Within r2SCAN+rVV10, NaLaI4 [P2/m] is found to have a La–I nearest-neighbor distance of 3.12 Å and a Na–I nearest-neighbor distance of 3.19 Å.
triclinic KCuPuCl6 [P-1] was studied in r2SCAN+U+rVV10, where its Cu–Cl nearest-neighbor distance equals 2.41 Å, its Pu–Cl nearest-neighbor distance equals 2.62 Å and its K–Cl nearest-neighbor distance equals 3.07 Å.
Within r2SCAN meta-GGA, orthorhombic La2Pt3In4 [Pnma] is found to have a Pt–In nearest-neighbor distance of 2.73 Å and a La–Pt nearest-neighbor distance of 2.84 Å.
orthorhombic Ti3TaRu4 [Pmmm] was studied in r2SCAN meta-GGA, where its Ti–Ru nearest-neighbor distance equals 2.64 Å and its Ta–Ru nearest-neighbor distance equals 2.68 Å.
orthorhombic KNaCe2S4 [Imma] was studied in r2SCAN+rVV10, where its Ce–S nearest-neighbor distance equals 2.85 Å, its Na–S nearest-neighbor distance equals 3.06 Å and its K–S nearest-neighbor distance equals 3.10 Å.
orthorhombic CaYCu2Si4 [Amm2] was studied in r2SCAN meta-GGA, where its Cu–Si nearest-neighbor distance equals 2.29 Å, its Y–Si nearest-neighbor distance equals 3.02 Å and its Ca–Si nearest-neighbor distance equals 3.05 Å.
Within r2SCAN meta-GGA, tetragonal LiVPt6 [P4/mmm] is found to have a NN Pt–Pt separation of 2.72 Å, a V–Pt nearest-neighbor distance of 2.72 Å and a Li–Pt nearest-neighbor distance of 2.74 Å.
Within r2SCAN meta-GGA, orthorhombic Zr2CoN [Cmcm] is found to have a Zr–N nearest-neighbor distance of 2.21 Å and a NN Co–Co separation of 2.32 Å.
Within r2SCAN+rVV10, monoclinic BaSr2Al2P4 [C2/m] is found to have an Al–P nearest-neighbor distance of 2.30 Å, a Sr–P nearest-neighbor distance of 3.12 Å and a Ba–P nearest-neighbor distance of 3.20 Å.
Within r2SCAN meta-GGA, Ag3Zn4Ga2 [P3m1] is found to have a Zn–Ga nearest-neighbor distance of 2.48 Å, a NN Zn–Zn separation of 2.65 Å, an Ag–Zn nearest-neighbor distance of 2.73 Å and an Ag–Ga nearest-neighbor distance of 2.81 Å.
Within r2SCAN meta-GGA, orthorhombic Pb2MnOsO8 [Cmmm] is found to have an Os–O nearest-neighbor distance of 1.86 Å, a Mn–O nearest-neighbor distance of 1.89 Å and a Pb–O nearest-neighbor distance of 2.17 Å.
Within r2SCAN meta-GGA, tetragonal Ni8P [I4/mmm] is found to have a NN Ni–Ni separation of 2.40 Å and a Ni–P nearest-neighbor distance of 2.42 Å.
Within r2SCAN+rVV10, rhombohedral K4SrCl6 [R-3c] is found to have a Sr–Cl nearest-neighbor distance of 2.83 Å and a K–Cl nearest-neighbor distance of 3.12 Å.
Within r2SCAN meta-GGA, tetragonal Ca2AuGa3Al4 [P-4m2] is found to have a Ga–Al nearest-neighbor distance of 2.50 Å, an Au–Al nearest-neighbor distance of 2.58 Å and a Ca–Al nearest-neighbor distance of 3.24 Å.
Within r2SCAN meta-GGA, rhombohedral Hf2AsP [R3m] is found to have a Hf–P nearest-neighbor distance of 2.55 Å and a Hf–As nearest-neighbor distance of 2.74 Å.
Within r2SCAN+rVV10, rhombohedral Tl4CeY3S8 [R-3m] is found to have an Y–S nearest-neighbor distance of 2.75 Å, a Ce–S nearest-neighbor distance of 2.83 Å and a Tl–S nearest-neighbor distance of 3.17 Å.
Within r2SCAN meta-GGA, SrMgGa [P4/nmm] is found to have a Mg–Ga nearest-neighbor distance of 2.85 Å and a Sr–Ga nearest-neighbor distance of 3.42 Å.
monoclinic YMn4B4 [P2/c] was studied in r2SCAN meta-GGA, where its NN B–B separation equals 1.70 Å, its Mn–B nearest-neighbor distance equals 2.05 Å and its Y–B nearest-neighbor distance equals 2.69 Å.
Within r2SCAN+rVV10, orthorhombic Sr2AlSbSe5 [Cmc21] is found to have an Al–Se nearest-neighbor distance of 2.34 Å, a Sb–Se nearest-neighbor distance of 2.63 Å and a Sr–Se nearest-neighbor distance of 3.11 Å.
Within r2SCAN meta-GGA, tetragonal ZrPtAl5 [P4/mmm] is found to have a Pt–Al nearest-neighbor distance of 2.53 Å, a NN Al–Al separation of 2.81 Å and a Zr–Al nearest-neighbor distance of 2.89 Å.
Cr3C [Cmcm] was studied in r2SCAN meta-GGA, where its Cr–C nearest-neighbor distance equals 2.08 Å.
Ca2PaPuAs4 [P2/m] was studied in r2SCAN+rVV10, where its Pa–As nearest-neighbor distance equals 2.83 Å, its Pu–As nearest-neighbor distance equals 2.94 Å and its Ca–As nearest-neighbor distance equals 2.97 Å.
Within r2SCAN meta-GGA, rhombohedral La2YRh9 [R-3m] is found to have a NN Rh–Rh separation of 2.60 Å, an Y–Rh nearest-neighbor distance of 3.04 Å and a La–Rh nearest-neighbor distance of 3.06 Å.
Within r2SCAN+rVV10, triclinic C6H13N3O11P2Zn2 [P-1] is found to have a H–O nearest-neighbor distance of 0.97 Å, a N–H nearest-neighbor distance of 1.03 Å, a H–C nearest-neighbor distance of 1.08 Å, a C–O nearest-neighbor distance of 1.25 Å, a NN C–C separation of 1.37 Å and a P–O nearest-neighbor distance of 1.52 Å.
Within r2SCAN meta-GGA, monoclinic LiSnO(AsO4) [C2/c] is found to have an As–O nearest-neighbor distance of 1.69 Å, a Li–O nearest-neighbor distance of 1.87 Å and a Sn–O nearest-neighbor distance of 1.96 Å.
Within r2SCAN meta-GGA, FePt2Cu [Pmmm] is found to have a Pt–Cu nearest-neighbor distance of 2.64 Å and a Fe–Pt nearest-neighbor distance of 2.65 Å.
hexagonal Y3CuIn3Ge2 [P-62m] was studied in r2SCAN meta-GGA, where its Cu–In nearest-neighbor distance equals 2.76 Å, its In–Ge nearest-neighbor distance equals 2.85 Å and its Y–Cu nearest-neighbor distance equals 2.96 Å.
cubic GaBi3 [Pm-3m] was studied in r2SCAN+rVV10, where its Ga–Bi nearest-neighbor distance equals 3.43 Å.
Within r2SCAN meta-GGA, VSbO4 [P21/c] is found to have a Sb–O nearest-neighbor distance of 1.98 Å and a V–O nearest-neighbor distance of 1.99 Å.
Within r2SCAN+rVV10, monoclinic Nb4P2S21 [C2] is found to have a P–S nearest-neighbor distance of 2.01 Å, a NN S–S separation of 2.02 Å and a Nb–S nearest-neighbor distance of 2.47 Å.
tetragonal TiIr5Al4 [P4/mmm] was studied in r2SCAN meta-GGA, where its Ir–Al nearest-neighbor distance equals 2.57 Å and its Ti–Ir nearest-neighbor distance equals 2.74 Å.
AcCrRuO6 [C2] was studied in r2SCAN+U, where its Cr–O nearest-neighbor distance equals 1.85 Å, its Ru–O nearest-neighbor distance equals 1.93 Å and its Ac–O nearest-neighbor distance equals 2.49 Å.